{"compound": "α-cristobalite SiO2(101) with 4.9 single silanols per nm²", "system": "band of the rock of CH3 bonded to Si (mixed with the antisymmetric Si-C stretch of CH3 bonded to Si; the 2nd highest in wavenumber of 3 such; 2 modes per cell) at the reacting site before the step O-SiMe3* + MoO2Cl2 → O-MoO2Cl* + SiMe3Cl (earlier: SiMe3(NMe2) binds at O-H and loses NMe2 as HNMe2), 1.6 nm² cell", "method": "r2SCAN+rVV10", "relative contribution of the named vibration to the band [%]": 58}